Calculations on C5H6OS [P2_12_12_1] with r2SCAN+rVV10 yield an electron mass (along a) of 1.7 m_e, an electron mass (along c) of 3.0 m_e and an electron mass (along b) of 20 m_e.
Calculations on K2Li2PuS4 [C2/m] with r2SCAN meta-GGA yield an electron mass (at 3° from a) of 10 m_e and an electron mass (along b) of 33 m_e.
With r2SCAN+U+rVV10, we obtain for Rb3K3CrBr8 [C2/m] an electron mass (along b) of 5.0 m_e and an electron mass (along c) of 8.6 m_e.
With r2SCAN meta-GGA, we obtain for Na4NdPu3S8 [R-3m] an electron mass (in the ab plane) of 5.9 m_e.
Calculations on Bi2CdTcO6 [R3] with r2SCAN meta-GGA yield an electron mass (in the ab plane) of 0.88 m_e and an electron mass (along c) of 0.63 m_e.
Calculations on Li2BaGeS4 [I-42m] with r2SCAN meta-GGA yield an electron mass (in the ab plane) of 0.50 m_e and an electron mass (along c) of 0.40 m_e.
With r2SCAN meta-GGA, we obtain for Tb2Hf2O5S2 [I4/mmm] an electron mass (in the ab plane) of 0.38 m_e and an electron mass (along c) of 31 m_e.
Calculations on TiMoF6 [C2/m] with r2SCAN+U yield an electron mass (along a) of 4.7 m_e and an electron mass (normal to the ab plane) of 5.8 m_e.